{"formula": "Mo2S8TiW", "sg": "Pmm2", "case": "antimony replacing molybdenum (site 2 of 2), 1 out of 4", "xc": "HSE06+D3(BJ)", "near-Fermi-level density of states (DOS, window half-width ≈ 0.4 eV) [states/eV per atom]": 0.172}
{"formula": "BaGeNi2", "sg": "P63/mmc", "case": "arsenic replacing germanium, 1 out of 8", "xc": "r²SCAN", "near-Fermi-level density of states (DOS, window half-width ≈ 0.4 eV) [states/eV per atom]": 0.666}
{"formula": "MoReS8W2", "sg": "Imm2", "case": "antimony replacing tungsten, 1 out of 4", "xc": "r2SCAN+rVV10", "remark": "doubtful: the average over energy may be far from the value at the Fermi level itself, and can even change the other way", "near-Fermi-level density of states (DOS, window half-width ≈ 0.4 eV) [states/eV per atom]": 0.336}
{"formula": "HfZrSbAs", "sg": "P-3m1", "xc": "HSE06", "near-Fermi-level density of states (DOS, window half-width ≈ 0.4 eV) [states/eV per atom]": 0.239}
{"formula": "MoS2Se2Ta", "sg": "P3m1", "xc": "rVV10", "near-Fermi-level density of states (DOS, window half-width ≈ 0.4 eV) [states/eV per atom]": 0.370}
{"formula": "AuLa2Mg4Pd", "sg": "Amm2", "case": "nickel replacing gold, 1 out of 4", "xc": "PBEsol", "near-Fermi-level density of states (DOS, window half-width ≈ 0.4 eV) [states/eV per atom]": 0.605}
{"formula": "BiIrY", "sg": "P31m", "case": "neutral vacant bismuth site, supercell of 27 atoms", "xc": "r²SCAN", "near-Fermi-level density of states (DOS, window half-width ≈ 0.4 eV) [states/eV per atom]": 0.444}
{"formula": "Ag2BiPSr2", "sg": "P3m1", "case": "neutral silver on the bismuth site, supercell of 24 atoms", "xc": "OFR2", "near-Fermi-level density of states (DOS, window half-width ≈ 0.4 eV) [states/eV per atom]": 0.250}